Within r2SCAN, Pd5Au6In in Cmmm is found to have a Pd 4d PDOS per atom integrated over occupied states of 9.4, a DOS-weighted average of E − EF over occupied Pd 4d states of -2.22 eV, an Au 5d PDOS per atom integrated over occupied states of 9.7, a DOS-weighted average of E − EF over occupied Au 5d states of -4.26 eV, an In 5s PDOS per atom integrated over occupied states of 1.2 and a DOS-weighted average of E − EF over occupied In 5s states of -6.57 eV.

orthorhombic BiInLa4O in Cmcm was studied in r2SCAN+rVV10, where its O 2p PDOS at EF (states/eV/O atom) equals 0.054.